Computed values

SrAs3 (C2/m), neutral As vacancy, site 8j at 0.14 0.23 0.81, As-rich by r²SCAN+rVV10 → defect formation energy (no ionic relaxation) 1.47 eV
LaYCu2O2Te2 (P4mm, no. 99), neutral tellurium monovacancy, site 1a at 0 0 0.44, Te-rich by r2SCAN → defect formation energy (no ionic relaxation) 3.20 eV, net magnetic moment change Δμ 0.0 Bohr magnetons
AgMgVO4 (Pnma, no. 62), neutral magnesium monovacancy, Mg-rich by r2SCAN → defect formation energy (no ionic relaxation) 9.24 eV
Sr3GeO (Pnma, no. 62), neutral germanium monovacancy, Ge-rich by r²SCAN+rVV10 → defect formation energy (no ionic relaxation) 3.94 eV, net magnetic moment change Δμ 0.0 Bohr magnetons
HfTiO4 (I41/a, no. 88), neutral oxygen monovacancy, O-rich by r2SCAN → defect formation energy (no ionic relaxation) 6.26 eV, net magnetic moment change Δμ 0.0 Bohr magnetons
Cu3PS4 (Pmn21), neutral S vacancy, site 2a at 0 0.14 0.62, S-rich by r2SCAN → defect formation energy (no ionic relaxation) 2.53 eV, net magnetic moment change Δμ 0.0 Bohr magnetons
Cs6GaSb3 (P21/m, no. 11), neutral antimony monovacancy, site 2e at 0.07 0.25 0.77, Sb-rich by r²SCAN+rVV10 → defect formation energy (no ionic relaxation) 2.97 eV, net magnetic moment change Δμ 1 Bohr magnetons
Sr3Sn2O7 (Cmcm, no. 63), neutral oxygen monovacancy, site 4c at 0 0.68 0.25, O-rich by r2SCAN → defect formation energy (no ionic relaxation) 4.93 eV, net magnetic moment change Δμ 0.0 Bohr magnetons